Simulation summary

Within HISS, the (11-20) surface of ZrAuGa (P-6m2) (4.3 Å film) (remark: doubtful: it includes the strain energy of another functional's geometry) is found to have a surface energy of 1.75 J/m2.
Within DFT-PBEsol, In substituting for Pd (site 1 of 5) in CrPd14Ag (#123) (1 in 28) is found to have an electronic DOS in a window of about ±0.4 eV centered on the Fermi energy of 1.231 states/eV per atom, a spin polarization P close to the Fermi level of 18.75 % and a maximum spin magnetic moment on a single atom of 2.822 μB.
W substituting for Mg in karrooite (magnesium dititanate) (#63) (1 in 6) was studied in r²SCAN+D3(BJ)-ATM (remark: doubtful: differences from other cells or methods may come from unequal k-meshes, smearings or other settings), where its maximum spin magnetic moment on a single atom equals 0.912 μB.
Within DFT-r2SCAN, the Co2PtNi8 (100) surface (#12) (18.4 Å film) is found to have a work function of 4.49 eV.
Within SOGGA, Lu6AsS4 (#63) (remark: doubtful: it includes the strain energy of another functional's geometry) is found to have a ΔE_f of -1.66 eV atom⁻¹.
A neutral Ga vacancy (next to 2 Ga and 10 Sc) in Sc7Ga3N2 (Cmmm) (24-atom cell) was studied in r²SCAN+SOC, where its electronic DOS in a window of about ±0.4 eV centered on the Fermi energy equals 0.567 states/eV per atom.
Within DFT-PBEsol, Na substituting for Sn in chalcopyrite-type zinc tin diphosphide (1 in 8) is found to have a substitution energy of 1.62 eV.
Within PET-OMat-S (machine-learned potential), the CaCo4Sn6 (001) surface (#121) (9.3 Å film) is found to have a surface energy of 0.88 J/m2.
Within DFT-r2SCAN, a neutral Sb-on-As antisite (next to 1 Al and 3 Ga) in Ga2Al2AsSb3 (Pm) (32-atom cell) is found to have a calculated largest E_g near the Fermi energy of 0.985 eV and a calculated energy of the lowest unoccupied state relative to the highest occupied state of 0.985 eV.
A neutral Y vacancy in YZnGa2 (#123) (32-atom cell) was studied in r²SCAN+rVV10, where its electronic DOS in a window of about ±0.4 eV centered on the Fermi energy equals 0.354 states/eV per atom.
Within DFT-PBEsol, the Ni4Au3 (100) surface (#139) (5.5 Å film) is found to have a surface energy of 1.57 J/m2.
Within DFT-PBEsol, Rb4IBr3F4 (Amm2) is found to have an electron band mass of 0.96 m0.